[r2SCAN] ZrAu4In in Cmmm: N(EF) with SOC = 0.17 per eV per atom
[r2SCAN] MnAl in P4/nmm: electronic DOS at the Fermi energy = 0.40 per eV per atom
[r2SCAN+rVV10 shifted to the HSE06 gap] HgAu2S2 in C2/m: refractive index at 589 nm at 34° to the c axis = 2.76, b-axis refractive index at 589 nm = 2.87, principal refractive index at 589 nm (32° from a) = 3.19
[r2SCAN] KCuZnS2 in Cmme: 3p orbital population per S atom (occupied states) = 5.2, centre of gravity of the occupied S 3p states with respect to the top of the valence band = -2.96 eV
[r2SCAN] YTi4Rh5 in P4/mmm: ΔHf = -0.8 eV/atom
[r2SCAN] AgRh2Se4 in Fd-3m: main component Vzz of the EFG tensor at Ag = 0.00 ×10²¹ V/m², main component Vzz of the EFG tensor at Rh = -2.85 ×10²¹ V/m², quadrupole asymmetry parameter for rhodium = 0.00, main component Vzz of the EFG tensor at Se = 1.06 ×10²¹ V/m², quadrupole asymmetry parameter for selenium = 0.00
[r2SCAN+rVV10] KLaSiS4 in P21/m: single-crystal elastic constant C46 = -2.1 GPa
[r2SCAN] Ni2Si in P4/nmm: imaginary part of the dielectric constant due to interband transitions at 3 eV = 11, imaginary part of the dielectric constant due to interband transitions at 5 eV = 11
[r2SCAN+rVV10 shifted to the HSE06 gap] Nb3SeCl7 in P3m1: calculated optical absorption onset relative to Eg = 0.00 eV, direct absorption onset at α = 10 μm⁻¹ = 1.83 eV, direct contribution to the absorption coefficient at 589 nm = 7.0 per μm, photovoltaic efficiency limit of a 0.5 μm film from direct optical transitions = 27.0 %
[r2SCAN+rVV10] Bi4MnSe7 in C2/m: Mn spin moment magnitude (with SOC) = 4.32 Bohr magnetons
[r2SCAN] Cu5Te6 in C2/m: volume per atom = 22 Å^3/atom
[r2SCAN+rVV10] AuBi in P6_3/mmc: ωp = 8.36 eV, rms electron group velocity at EF = 13.1 ×10⁵ m/s, ρλ = 9.70 ×10⁻¹⁶ Ω m², smallest principal plasma frequency = 8.14 eV, ħω_p (max) = 8.47 eV, ρλ product along the best axis = 9.52 ×10⁻¹⁶ Ω m²